Computed values

According to r²SCAN+rVV10, chalcopyrite AgAlTe2(101) with an orthorhombic Ca3GeO(100) overlayer has a work of separation of 1.27 J/m², a shortest distance across of 2.47 Å and an interface dipole of -1.95 eV.
According to r²SCAN+rVV10, cubic Si(111) with a trigonal Ni2In3(0001) overlayer has a shortest distance across of 2.34 Å and an interface dipole of -0.725 eV.
At the HSE06 + SOC level, the interface of GaP with AlAsP (P fraction 0.25) on a (001) GaP substrate shows an electron barrier from the first layer into the second of -0.545 eV, a hole barrier from the first layer into the second of 0.0313 eV, a calculated first layer's gap of 2.22 eV and a calculated second layer's gap of 1.70 eV.
According to r²SCAN+rVV10 with HSE06 band edges, a tetragonal Sr2ZnN2(001)/sodalite-type Ca4Al6O13(100) junction has a valence offset (film less substrate) of 3.78 eV and a conduction offset (film less substrate) of -0.200 eV.
According to DFT (r2SCAN), Ho/CdSe(0001) has an interface energy of -2.50 J/m².
At the r²SCAN+rVV10 level, P63/mmc BN(0001) on P63/mmc MoTe2(0001) shows a work of separation of 0.341 J/m², a shortest distance across of 3.62 Å and an interface dipole of -0.243 eV.
At the r²SCAN+rVV10 with HSE06 band edges level, a rhombohedral Al2O3(0001)/cubic NaBr(110) junction shows a valence offset (film less substrate) of -0.998 eV and a conduction offset (film less substrate) of 1.86 eV.
According to DFT (r2SCAN), the (112) surface of Ca5Hg3 (space group I4/mcm) has a work function of 2.76 eV.
At the r²SCAN+rVV10 level, rhombohedral Bi2Te3(0001) with a rhombohedral MoB2(10-14) overlayer (remark: this method failed a lab check: work of separation) shows a work of separation of 0.777 J/m².
According to dielectric-dependent PBE0, amorphous Si0.8Al0.2O0.76N0.76 on 4H-SiC (remark: a learned potential made the glass) has a calculated insulator gap of 6.11 eV.
According to DFT (r2SCAN), Nb/ZnSe(001) has an interface energy of 0.315 J/m².
At the r²SCAN+rVV10 with HSE06 band edges level, a TiSe2 contact to monolayer MoSSe (S side down) (remark: this method failed a lab check: a barrier's change between two contacts, against spectra) shows an electron barrier of 1.02 eV and a hole barrier of 0.925 eV.
According to r²SCAN+rVV10, monoclinic TaON(100) with a monoclinic InTaO4(010) overlayer has a work of separation of 1.86 J/m², a shortest distance across of 2.09 Å and an interface dipole of -1.46 eV.
According to HSE06 + SOC, the interface of SiGe (Ge fraction 0.875) with SiGe (Ge fraction 0.1875) on a (001) Si substrate has an electron barrier from the first layer into the second of -0.274 eV, a hole barrier from the first layer into the second of 0.720 eV, a calculated first layer's gap of 0.534 eV and a calculated second layer's gap of 0.980 eV.
According to r²SCAN with hybrid band edges, the interface between amorphous Y0.6Ge0.4O1.7 and 4H-SiC (remark: a learned potential made the glass; this method failed a lab check: barrier for electrons) has an electron barrier of 0.423 eV.
At the r²SCAN+rVV10 with HSE06 band edges level, a tetragonal Sr2TiO4(110)/hexagonal CdSe(11-20) junction shows a valence offset (film less substrate) of -1.61 eV and a conduction offset (film less substrate) of 0.467 eV.
At the r²SCAN+rVV10 with HSE06 band edges level, I41/amd TbPO4(100) on P63/mmc MoTe2(0001) (remark: 4f levels left out) shows a valence offset (film less substrate) of -3.49 eV and a conduction offset (film less substrate) of 3.21 eV.
According to r²SCAN+rVV10, P4/mbm Nb3B2(100) on Fm-3m Cu(110), fit 2 has a work of separation of 4.19 J/m², a shortest distance across of 2.06 Å and a contact potential of -1.08 eV.
According to r²SCAN+rVV10, matlockite-type CaHBr(001) with a cubic CoSi(100) overlayer has a shortest distance across of 2.79 Å and an interface dipole of 0.578 eV.
According to r²SCAN+rVV10, tetragonal CuGaSe2(101) with a hexagonal InN(11-20) overlayer has a work of separation of 1.12 J/m², a shortest distance across of 1.90 Å and an interface dipole of -0.450 eV.
According to r²SCAN+rVV10, the Rh(111)/LiCl(001) (rock salt structure) interface (remark: this method failed a lab check: a work of adhesion's change between two substrates) has a work of separation of 0.530 J/m², a work of adhesion (at most twice the metal's surface energy) of 0.530 J/m² and a contact angle of 143 degrees.
According to r²SCAN+rVV10, anosovite-type Ta3N5(001) with a rhombohedral RbLuS2(0001) overlayer has a work of separation of 0.258 J/m², a shortest distance across of 3.25 Å and an interface dipole of -1.68 eV.
At the r²SCAN+rVV10 level, monoclinic MoO2(010) with a body-centered cubic Na(110) overlayer shows a work of separation of 1.48 J/m², a shortest distance across of 2.18 Å and a contact potential of -3.07 eV.
According to r²SCAN+rVV10, cubic GaP(100) with a B2 NdZn(100) overlayer has a shortest distance across of 2.46 Å and an interface dipole of -1.80 eV.